First-principles data

cubic boron nitride, Fe in an interstitial position / HSE06 / r_min(Fe–B), charge state q = +2 1.81 Å / r_min(Fe–B), charge state q = +1 1.77 Å / r_min(Fe–B), charge state q = 0 1.77 Å / r_min(Fe–N), charge state q = -1 1.68 Å
gas-phase reaction MoMeF5 → MoF5 + Me / CCSD(T)//PBE0-D3(BJ) / bond strength as the dissociation enthalpy at T = 298 K 112.4 kJ/mol
gas-phase reaction SnMe2(NH2)2 → SnMe(NH2)2 + Me / CCSD(T)//PBE0-D3(BJ) / bond strength as the dissociation enthalpy at T = 298 K 281.0 kJ/mol
complex formation step [InCl5(H2O)]²⁻ + Cl⁻ ⇄ [InCl6]³⁻ + H2O in aqueous medium / PBE0-D3(BJ)/SMD//B3LYP-D4 with 12 explicit outer waters (remark: the same calculation in ωB97M-V/SMD missed its lab check; the method's mean absolute error on like measurements is 2.2 log units) / base-10 logarithm of the binding constant K at 25 °C -4.8
Y- and Nb-codoped o-ZrO2 (Pca2₁), Y at 12.5% and Nb at 12.5% of the cation sublattice, zero external stress, one special quasi-random Zr24Y4Nb4O64 cell, domain-wall-free switching with interchange of the spacer and polar layers / PBEsol (remark: the same calculation in r2SCAN+rVV10 missed its lab check; real films switch at far lower fields) / E_c,int from the path's maximum slope, forward direction 6.4 MV/cm / backward intrinsic coercive field (maximum-slope estimate from the switching path) 9.1 MV/cm
Ce-doped t-ZrO2 (P42/nmc, 6.25% Ce on cation sites), fully relaxed, single Zr30Ce2O64 SQS / PBEsol / shortest pseudocubic lattice parameter 5.089 Å / intermediate edge length of the pseudocubic cell 5.092 Å / longest edge of the pseudocubic cell 5.191 Å
a free-standing (010) film of 6 cation layers cut from polar orthorhombic (Pca21) ZrO2, polar axis c, with 1 × (O added as a peroxide) on each face per 27 Å² cell / r²SCAN+rVV10 (remark: the same calculation in HSE06 missed its lab check; the k-mesh can miss a band edge) / bulk-referenced ionization potential (average of the two surfaces) 7.68 eV
the reaction cyclo[CH2CH2CH2CHCH]* → cyclo[CH2CH2CHCHCH]* + H* on Si-terminated TaSi2(10-12) / r²SCAN+rVV10//rev-vdW-DF2 (remark: not checked against measurements) / ΔE_rxn (species adsorbed separately) -0.08 eV
aminated monoclinic HfO2(001), with 3.8 bridging NH2 and 3.8 bridging OH per nm², band of the scissor of NH2 bonded to two Hf (4 modes per cell), 1.1 nm² surface cell / PBEsol (remark: such values missed their lab check in r2SCAN+rVV10) / intensity-weighted harmonic frequency ΣI_iω_i/ΣI_i 1489 cm⁻¹
organosilica glass (SiCOH) with Si:CH3 = 3:1 (model composition Si30C10O55H30), one NH3 molecule, at one supercell's bottleneck, with a closest H–O contact of 1.85 Å and its centre 2.13 Å from the nearest atom of the empty host / PBE0-D3(BJ) on r²SCAN+rVV10 geometries (remark: not checked against measurements; the glass is a bond-switching model; what the saddle joins is unconfirmed; a lower path may be missing; the top is approximate, as no saddle converged) / E_TS − E_gas for permeation (TS: highest point of the easiest path through the glass, gas: free-gas reference state) 0.13 eV / diffusion barrier (highest point on the lowest-barrier path through the glass, relative to the lowest-energy site) 0.57 eV
the reaction cyclo[CH(O)CHCHCHCHCH]* → cyclo[CCHCH(O)CHCHCH]* + H* on Mo(321) / r²SCAN+rVV10//rev-vdW-DF2 (remark: not checked against measurements) / ΔE_rxn (species adsorbed separately) -0.12 eV
pristine Pt(111), reaction Hf(NMe2)4 → C8H23HfN4* + H* (by C-H scission; Hf(NMe2)4 = tetrakis(dimethylamido)hafnium) at a full inhibitor layer of trimethoxy(propyl)silane (bound by Si(nPr)(OMe)3 → SiC6H15O3* + ½ H2; 1.8 per nm²), lateral cell area 1.67 nm², under 10 Pa of gas / transition-state theory on rev-vdW-DF2//r²SCAN+rVV10 (remark: not checked against measurements; assumes that the H is carried off; with estimated vibrations) / log10 of the site-normalized net reaction rate in s⁻¹ at 150 °C, with competing channels neglected -5.6 / log10 of the site-normalized net reaction rate in s⁻¹ at 250 °C, with competing channels neglected -5.7 / log10 of the site-normalized net reaction rate in s⁻¹ at 350 °C, with competing channels neglected -5.7
Σ3 (112)[1-10] symmetric tilt CSL boundary in CsCl-type RhAl with Rh substituted by Mo, solute coverage of one atom per 0.87 nm² / r2SCAN (remark: not checked against measurements) / effect of solute on work of separation, per solute atom, Rice-Wang (positive = cohesion-enhancing, negative = embrittling), ground-state solute site on either fracture surface 0.77 eV / ΔW_sep per unit area with the solute on its preferred fracture surface, at the most stable site 0.14 J/m^2 / fracture-surface segregation energy, lowest over the sites of both surfaces, relative to substitutional solute in bulk RhAl (negative = attractive) 0.52 eV
B on Si's site near the interface of amorphous SiO2 on amorphous InGaZnO4 (model 2), 3.0 Å into the amorphous SiO2 from interface 1 / HISS (remark: one site in one model; shallow levels aren't counted; includes a wider rearrangement of the stack) / lowest-formation-energy charge state with the Fermi level at the valence band edge of amorphous InGaZnO4 1 e / thermodynamically stable charge state for E_F at the a-InGaZnO4 CBM -1 e
Al2O3 (amorphous, 7.2 surface OH per nm²), C atom (bonded to 2 H, O and C) of intact adsorbed SiMe3(OEt), adsorbed at an areal density of 0.90/nm² / PBEsol ΔSCF on r²SCAN+rVV10 geometries (remark: not checked against measurements; one small patch, and a learned potential made the glass; the surface is metastable, as it has a lower form) / core-level C 1s binding-energy shift (relative to C bonded to 2 H, O and C in gaseous SiMe3(OEt)) 0.20 eV
He–Y pair (neutral atoms, isolated), lowest-energy electronic solution found, vs. two non-interacting atoms / scalar-relativistic LDA (remark: not checked against measurements) / potential energy of interaction with the atoms 3.5 Å apart 0.001 eV
a-InGaZnO4 with an OH site density of 6.9 sites/nm², reaction Hf(NMe2)4 → Hf(NMe2)3* + NMe2* (Hf(NMe2)4 = tetrakis(dimethylamido)hafnium), surface cell area 1.16 nm² / r²SCAN+rVV10 (remark: this method missed its lab check on barriers; crowded by its periodic images; one patch of a glass that a learned potential made; the saddle may be that of another motion; the slab has a lower form) / TS energy relative to separated reactants -1.84 eV
B-niobium(V) oxide (C2/c, no. 15), Si replacing Nb / r2SCAN / r_min(Si–O), charge state q = +3 1.62 Å / off-centre displacement of the Si atom at charge +3 1.63 Å / r_min(Si–O), charge state q = -1 1.74 Å / off-centre displacement of the Si atom at charge -1 0.21 Å
dangling bond of N3≡Ga• type near the Al0.25Ga0.75N(0001)/Al2O3 interface, 0.9 Å into the Al0.25Ga0.75N from interface 1, the Ga face, (0001), of Al0.25Ga0.75N against Al2O3, total charge +1, reaction: Ga-H + H on an anion → bare Ga + H2 / HISS + transition-state theory with a kT/h prefactor (remark: one path at one site in one model; not checked against measurements) / log10 k_−1 (k_−1 in s⁻¹, reverse step, ZPE-corrected) at 125 °C 9.5 / log10 k_−1 (k_−1 in s⁻¹, reverse step, ZPE-corrected) at 400 °C 11.1
O vacancy near the nitrided SiO2/4H-SiC interface (polar faces), 4.3 Å into the amorphous SiO2 film, measured from interface 2 (C-polar (000-1) surface of 4H-SiC in contact with nitrided SiO2), site with 2-fold coordination to Si / HISS (remark: one site in one model; a metastable level in HSE06; not converged with the cell's size; the same calculation in HSE06 missed its lab check) / thermodynamic transition level ε(+2/+1) relative to the 4H-SiC valence band maximum 1.21 eV
Ta(CH3O) adsorbed on N-terminated ε-TaN(10-11) / RPBE//rev-vdW-DF2 (remark: the same calculation in rev-vdW-DF2 missed its lab check) / formation energy ΔE_f with respect to solid tantalum and gaseous CH4, H2O and H2 0.44 eV
zinc blende Zn0.67Mg0.33O with uncompensated vacancies on 2.08% of the O sites, fully relaxed, single Zn32Mg16O47 SQS / HSE06 on r²SCAN+rVV10 geometries (remark: this method missed its lab check) / calculated band-gap energy (counting any defect levels) 2.91 eV
formation of [VO2F2]⁻ and H2O from [VO2F(OH)]⁻ and HF in aqueous media / PBE0-D3(BJ)/SMD//B3LYP-D4 with 12 explicit outer waters (remark: not checked against measurements, and ωB97M-V/SMD's mean absolute error on binding constants is 1.8 log units) / log10(K_eq) at T = 25 °C -0.4
rutile cell of 16 TiO2 formula units with 2 Ti replaced with Nd and 1 O atom removed, lowest-energy arrangement identified, zero stress, space group P1, ideal rutile cell setting with a ≤ b / PBEsol (remark: not checked against measurements; the rutile cell is partly reconstructed; the rutile cell can't hold a distortion that may lower it; the cell is polar, so this may be a frozen ferroelectric's response; undoped rutile TiO2 comes out much too soft; includes local shifts around the defects) / ionic polarisation (point-charge model, formal valences) 12.5 μC/cm²
polar orthorhombic (Pca21) Hf0.5Zr0.5O2 with Y on 6.25% of the cation sites, Ga on 6.25% of the cation sites and compensating vacancies on 3.12% of the O sites, stress-free, one quasi-random Hf14Zr14Y2Ga2O62 cell, uniform polarization reversal with oxygen crossing the cation planes, through Pbcm / HSE06 on r²SCAN+rVV10 geometries / calculated band-gap energy (at the transition state) 5.18 eV
a-InGaZnO (In:Ga:Zn = 1:1:2), Zn atom (neighbours O at 1.87, 1.95, 2.02 and 2.11 Å; nearest metal Ga at 2.76 Å; 4.25 Å from the defect) at an O vacancy (charge +1; the missing O was bonded to 2 In and 1 Ga; nearest metals In at 2.1 Å, Ga at 2.5 Å, In at 2.6 Å, Zn at 3.1 Å and In at 4.0 Å) / LAK on r²SCAN geometries (remark: a learned potential made the glass; this form is never the stable one in HSE06) / l = 0 component of the spin population in the atom's PAW augmentation sphere 0.007 electrons / atomic p spin population (PAW sphere) 0.006 electrons / spin-up minus spin-down d occupation in the atom's PAW sphere 0.000 electrons
the gas-phase dissociative ionization e⁻ + CH3CCl3 → CCl3CH2⁺ (rearranged) + H + 2 e⁻, parent molecule: 1,1,1-trichloroethane / PBE0-D3(BJ)//ωB97X-D3(BJ) / thermochemical threshold at 0 K 11.80 eV
methylated amorphous SiO2 with 2.8 × 10¹⁴ Si-CH3/cm² and 1.4 × 10¹⁴ OH/cm² (SiOCH model), methylsilane adsorbed, surface cell area 1.45 nm² / transition-state theory on r²SCAN+rVV10 (remark: not checked against measurements; one patch of a glass that a learned potential made; the slab may have a lower form) / Arrhenius activation energy for molecular desorption (250 °C) 0.29 eV / log10 of the pre-exponential for desorption of the adsorbed molecule without reaction, in s⁻¹, at 250 °C 15.0 / log10 of the rate constant for non-dissociative desorption in s⁻¹ at 150 °C 11.5 / log10 of the rate constant for non-dissociative desorption in s⁻¹ at 250 °C 12.2 / log10 of the rate constant for non-dissociative desorption in s⁻¹ at 350 °C 12.6 / log10 of the rate constant for non-dissociative desorption in s⁻¹ at 450 °C 12.9
gas-phase dissociative ionization e⁻ + Hf(OMe) → Hf⁺ + OCH3 + 2 e⁻ / CCSD(T)//ωB97X-D3(BJ) (remark: not checked against measurements; an atom's spin-orbit lowering may be too small) / thermochemical threshold at 0 K 11.76 eV
Ge-Ge bond cleavage in GeH2(GeH3)-GeH3 (a cluster model of germanium) by H2F3⁻ in aqueous solution, plus 3 explicit H2O, etchant conc. 1 M, proceeding directly with no adduct on a path other than the lowest found / PBE0-D3(BJ)/SMD//B3LYP-D4 (remark: this method missed its lab check; ωB97M-V's barriers for Ge and SiGe are far above those from measured etch rates) / effective activation Gibbs energy at 25 °C (maximum rise above the lowest preceding minimum, reactants included) 155.6 kJ/mol
gas-phase reaction MoCl5 + NH3 → MoCl4(NH2) + HCl / transition-state theory on ωB97M(2)//PBE0-D3(BJ) (remark: not checked against measurements; the barrier from the reactants' complex may be much higher) / log10 of the pseudo-first-order rate coefficient (s⁻¹) at 200 °C under 100 Pa of the co-reactant -0.2 / log10 of the pseudo-first-order rate coefficient (s⁻¹) at 300 °C under 100 Pa of the co-reactant 0.2 / log10 of the pseudo-first-order rate coefficient (s⁻¹) at 400 °C under 100 Pa of the co-reactant 0.6
amorphous In-Zn oxide (In:Zn = 1:3), Zn atom (bonded to 4 O and 1 H; to 5 O without the defect; 1.92 Å from the defect) at interstitial H (charge -1; as H on metal; nearest metals Zn at 1.6 Å, Zn at 1.9 Å, In at 2.7 Å, Zn at 2.9 Å and Zn at 2.9 Å) / LAK on r²SCAN geometries (remark: such values missed their lab check; a learned potential made the glass; usually not the lowest form at this charge; includes a lasting rearrangement of the glass) / C_Q (e²qQ/h) of ⁶⁷Zn 18.1 MHz